According to PBEsol, the band of the O-H stretch of hydrogen-bonded OH bonded to Hf and Si (one mode per cell) at the reacting site after the step O-Hf(C5H5)(OH)2* + H2O → O-Hf(OH)3* + CpH (earlier: HfCp(NMe2)3 binds at O-H and loses NMe2 as HNMe2, then H2O replaces the grafted group's NMe2 with OH, releasing HNMe2 (twice)) on α-cristobalite SiO2(101) with 4.9 single silanols per nm² (1.6 nm² cell) (remark: the product may have lower forms) has a mean length of the bonds involved in the stretch of 1.007 Å.